{"compound": "tetragonal Mg₆LaIn₂", "space_group": "P4/mmm", "system": "Cd substituting for In (Cd_In), substituted fraction x = 1/8", "method": "HSE06 hybrid DFT", "remark": "doubtful: it includes the strain energy of another functional's geometry", "substitution energy E_sub [eV]": 0.27}
{"compound": "monoclinic Ga₈P₂As₅Sb", "space_group": "Pm", "system": "Zn substituting for Ga (Zn_Ga) (site 5 of 8), substituted fraction x = 1/16", "method": "WC", "remark": "doubtful: it includes the strain energy of another functional's geometry", "substitution energy E_sub [eV]": 0.46}
{"compound": "Cu10Sn3", "space_group": "P63/m", "system": "Bi substituting for Sn, 1 in 6", "method": "HSE06 hybrid DFT", "substitution energy E_sub [eV]": 0.83}
{"compound": "tetragonal Pd₄Cu", "space_group": "I4/mmm", "system": "Zn substituting for Cu (Zn_Cu), substituted fraction x = 1/5", "method": "DFT (PBEsol)", "substitution energy E_sub [eV]": -1.17}
{"compound": "monoclinic ScCu₄Ga₃O₈", "space_group": "P2/m", "system": "Al substituting for Ga (Al_Ga) (site 3 of 3), substituted fraction x = 1/6", "method": "HSE06 hybrid DFT", "remark": "doubtful: it includes the strain energy of another functional's geometry", "substitution energy E_sub [eV]": -2.80}
{"compound": "Sr2Pd4In3Ga", "space_group": "P-4m2", "system": "K substituting for Sr, 1 in 8", "method": "PET-MAD-S 1.6 (machine-learned potential)", "substitution energy E_sub [eV]": 1.57}
{"compound": "tetragonal Cu₃AsS₄", "space_group": "I4̄2m", "system": "Fe substituting for Cu (Fe_Cu) (site 1 of 2), substituted fraction x = 1/12", "method": "r2SCAN meta-GGA", "substitution energy E_sub [eV]": 0.02}
{"compound": "monoclinic Hg₃Zn₂Se₅", "space_group": "Cm", "system": "Cd substituting for Hg (Cd_Hg) (site 2 of 3), substituted fraction x = 1/9", "method": "r2SCAN+D3(BJ)-ATM", "substitution energy E_sub [eV]": -0.98}
{"compound": "trigonal TaMo₃S₇Se", "space_group": "P3m1", "system": "As substituting for Se (As_Se), substituted fraction x = 1/4", "method": "HSE06+D3(BJ)", "substitution energy E_sub [eV]": 1.81}
{"compound": "tetragonal NbRuNiAl", "space_group": "I4̄m2", "system": "Ir substituting for Ru (Ir_Ru), substituted fraction x = 1/8", "method": "DFT-LDA", "remark": "doubtful: it includes the strain energy of another functional's geometry", "substitution energy E_sub [eV]": -0.48}
{"compound": "monoclinic Zr₃TaCr₈", "space_group": "Cm", "system": "Y substituting for Zr (Y_Zr) (next to 12 Cr, 3 Ta and 1 Zr), substituted fraction x = 1/9", "method": "HSE06 hybrid DFT", "remark": "doubtful: it includes the strain energy of another functional's geometry", "substitution energy E_sub [eV]": 2.01}
{"compound": "Co2Al5", "space_group": "P63/mmc", "system": "Pb substituting for Co (12-fold site), 1 in 8", "method": "r2SCAN meta-GGA", "substitution energy E_sub [eV]": 5.25}
{"compound": "monoclinic ZnS", "space_group": "Cm", "system": "Ge substituting for S (Ge_S) (site 4 of 5), substituted fraction x = 1/20", "method": "DFT-LDA", "remark": "doubtful: it includes the strain energy of another functional's geometry", "substitution energy E_sub [eV]": 4.04}
{"compound": "monoclinic Ba₂ZnSn", "space_group": "P2₁/m", "system": "Ge substituting for Sn (Ge_Sn), substituted fraction x = 1/8", "method": "MACE-MPA-0 (machine-learned potential)", "remark": "doubtful: it relaxed to a cell whose proportions differ from the given one's by over 8%", "substitution energy E_sub [eV]": 0.22}
{"compound": "L12 TaCo₃", "system": "Cr substituting for Co (Cr_Co), substituted fraction x = 1/24", "method": "DFT (PBEsol)", "substitution energy E_sub [eV]": 1.00}
{"compound": "AlB2-type NbB2", "space_group": "P6/mmm", "system": "Pd substituting for Nb, 1 in 8", "method": "DFT (PBEsol)", "substitution energy E_sub [eV]": 3.46}
{"compound": "tetragonal HfSe", "space_group": "I4₁md", "system": "Pb substituting for Hf (Pb_Hf), substituted fraction x = 1/18", "method": "r2SCAN meta-GGA", "substitution energy E_sub [eV]": 3.72}
{"compound": "tetragonal Ta₃Mn", "space_group": "P4/mmm", "system": "Hf substituting for Ta (Hf_Ta) (13-fold site), substituted fraction x = 1/24", "method": "HSE06 hybrid DFT", "remark": "doubtful: it includes the strain energy of another functional's geometry", "substitution energy E_sub [eV]": 0.36}
{"compound": "orthorhombic MgSiO₃ perovskite", "system": "As substituting for Mg (As_Mg), substituted fraction x = 1/8", "method": "DFT (PBEsol)", "substitution energy E_sub [eV]": 7.43}
{"compound": "hexagonal NbSe₂", "space_group": "P6₃/mmc", "system": "Bi substituting for Se (Bi_Se) (site 2 of 2), substituted fraction x = 1/32", "method": "PET-MAD-S 1.6 (machine-learned potential)", "remark": "doubtful: it includes the strain energy of another functional's geometry", "substitution energy E_sub [eV]": 2.06}
{"compound": "tetragonal Ta₂Al", "space_group": "I4₁/amd", "system": "W substituting for Ta (W_Ta) (next to 6 Al and 6 Ta), substituted fraction x = 1/16", "method": "r2SCAN meta-GGA", "substitution energy E_sub [eV]": 0.69}
{"compound": "trigonal In₃Ga₃As₂Sb₄", "space_group": "P3m1", "system": "Al substituting for In (Al_In) (site 1 of 3), substituted fraction x = 1/9", "method": "HSE06 hybrid DFT", "remark": "doubtful: it includes the strain energy of another functional's geometry", "substitution energy E_sub [eV]": -0.34}
{"compound": "orthorhombic InGaPAs", "space_group": "Pmm2", "system": "N substituting for P (N_P) (next to 2 Ga and 2 In), substituted fraction x = 1/8", "method": "DFT-LDA", "remark": "doubtful: it includes the strain energy of another functional's geometry", "substitution energy E_sub [eV]": 0.74}
{"compound": "monoclinic Pd₅Al₂", "space_group": "C2/c", "system": "Ag substituting for Pd (Ag_Pd) (12-fold site), substituted fraction x = 1/20", "method": "HSE06 hybrid DFT", "substitution energy E_sub [eV]": 0.90}